Simulation summary

When AlNbO4 (P2/c) is calculated with r²SCAN, the mean bond length between the Nb site and its 6 nearest neighbours is 2.004 Å.
We ran vdW-DF3-opt1 on HfZrSe2Te2 (P-3m1) (-0.5% biaxial strain in the (0001) plane) and found that its near-Fermi-level density of states (DOS, window half-width ≈ 0.2 eV) is 0.267 states/eV per atom, its E(ε) − E(0) is 0.525 meV atom⁻¹ and its average in-plane normal stress (+ tensile, − compressive) is -0.513 GPa.
When rock salt SrO (Fm-3m) ([110] axis strained uniaxially by +1%) is calculated with rigid-ion Morse (force field), the E(ε) − E(0) is 0.461 meV atom⁻¹ and the uniaxial normal stress (compression negative) is 0.870 GPa.
When Mg2Al3InO8 (Cm) is calculated with LDA, the cell volume per atom is 9.1 Å³ per atom.
We ran r²SCAN on ScBiO4 (C2/c) and found that its cell volume per atom is 12.0 Å³ per atom.
We ran LDA on PdNiGe (P4/nmm) and found that its cell volume per atom is 13.0 Å³ per atom.
We ran r²SCAN on Li2PdGa (F-43m) and found that its electron-phonon resistivity at 300 K is 8.9 uOhm cm.
We ran r²SCANh on COS (R3m) (at 4.5 GPa) and found that its computed lowest direct bandgap is 5.521 eV.
When Hf4W (I4/m) is calculated with r²SCAN, the lowest q = 0 optical phonon frequency ν_opt (minus sign if imaginary) is 52.31 cm-1.
When SrMg2PtCd (I4mm) (keeping the SrMg2PtIn lattice) is calculated with OFR2, the near-Fermi-level density of states (DOS, window half-width ≈ 0.2 eV) is 0.494 states/eV per atom.
We ran r²SCAN on PbSi4C4Sn (P3m1) (remark: without LO-TO splitting) and found that its highest optical phonon frequency at Γ is 884 cm-1.
We ran HSE06 on NiSi2 (Fm-3m) (-2.25% biaxial strain in the (110) plane) and found that its near-Fermi-level density of states (DOS, window half-width ≈ 0.2 eV) is 0.230 states/eV per atom, its average v_F is 7.340 10⁵ m/s, its E(ε) − E(0) is 8.530 meV atom⁻¹ and its average in-plane normal stress (+ tensile, − compressive) is -5.063 GPa.
We ran GGA-PBEsol on Ga3AlB3N7 (R3m) and found that its B_0 is 236 GPa.
When Ti3ZrC4 (P-6m2) (keeping the Hf3ZrC4 lattice) is calculated with PBEsol+DMFT, the maximum PM-phase persistent d-shell moment is 0.059 μB, the largest instantaneous d-shell moment m_inst is 1.511 μB and the mass enhancement factor is 1.073.
When TaNbMoSi6 (P2) is calculated with PET-MAD-S 1.6 (machine-learned potential), the lowest q = 0 optical phonon frequency ν_opt (minus sign if imaginary) is 154.8 cm-1.
We ran r²SCAN on InSnSb (P3m1) and found that its cell volume per atom is 29.3 Å³ per atom.